| formula | system | method | remark | result |
|---|---|---|---|---|
| the reaction CH3NH* → CH2NH* + H* on Mo(321) | - | RPBE//rev-vdW-DF2 | not checked against measurements | reaction energy (each species adsorbed separately) 0.03 eV |
| a-Si3N4 with 4.3 NH2/nm² and 4.3 NH/nm² | reaction N-[C2H6ClSi]* + Hf(NMe2)4 → N-Hf(NMe2)3* + [C2H6ClSi]NMe2 (Hf(NMe2)4 = tetrakis(dimethylamido)hafnium) at a full inhibitor layer of dichlorodimethylsilane (bound by SiMe2Cl2 + H* → SiC2H6Cl* + HCl; 2.6 per nm²), less one molecule per cell,, cell footprint 1.16 nm² | rev-vdW-DF2//r2SCAN+rVV10 | not checked against measurements; its edge-sharing tetrahedra may be unusually reactive; one patch of a glass that a learned potential made; the slab has a lower form | reaction energy (from the separated reactants to the adsorbed products) 1.85 eV; reaction energy (from the separated reactants to the separated products) 0.00 eV |